Formula	Symmetry	Theory	Result
BaHfBi2	R-3m	r2SCAN+rVV10	magnitude of the Hf quadrupole coupling constant 411 MHz; maximum hafnium nuclear quadrupole resonance (NQR) frequency 88.1 MHz; Vzz at the Bi nucleus -6.83 ×10²¹ V/m²; Bi quadrupolar asymmetry parameter ηQ 0.00; magnitude of the Bi quadrupole coupling constant 69.7 MHz; maximum bismuth nuclear quadrupole resonance (NQR) frequency 11.6 MHz
HfNiPd	Amm2	DFT (r2SCAN)	5d-projected electron count per Hf site in the occupied bands 3.0; Hf 5d-band center vs. EF (occupied states) -2.94 eV; 3d-projected electron count per Ni site in the occupied bands 8.9; Ni 3d-band center vs. EF (occupied states) -1.83 eV; 4d-projected electron count per Pd site in the occupied bands 9.2; Pd 4d-band center vs. EF (occupied states) -4.03 eV